Simulation summary

rev-vdW-DF2 run on single Co adatom on H-terminated Si(111) (one H per surface Si atom), any adsorbate–surface reaction included (remark: the same calculation in r2SCAN+rVV10 missed its lab check; an atom lies within the surface; it reacts with the surface, and a lower structure may well be missing) finished: single-atom adsorption strength relative to the gas-phase atom (higher = more strongly bound) = 3.57 eV
HSE06+D3(BJ)//r2SCAN+rVV10 run on a single Mn adatom on α-cristobalite SiO2(101) with 4.9 single silanols per nm², unreacted with the surface (remark: the same calculation in r2SCAN+rVV10 missed its lab check; the program warned about an electronic state) finished: single-atom adsorption strength relative to the gas-phase atom (higher = more strongly bound) = 0.46 eV
RPBE run on isolated W adatom on the bare TiN(100) surface, unreacted adsorbed state (remark: the same calculation in r2SCAN+rVV10 missed its lab check) finished: single-atom adsorption strength relative to the gas-phase atom (higher = more strongly bound) = 2.78 eV
GGA-PBEsol run on single Au adatom on hydroxylated α-Al2O3(0001), with 15.3 bridging OH per nm², unreacted adsorbed state (remark: the same calculation in r2SCAN+rVV10 missed its lab check) finished: single-atom adsorption strength relative to the gas-phase atom (higher = more strongly bound) = 0.85 eV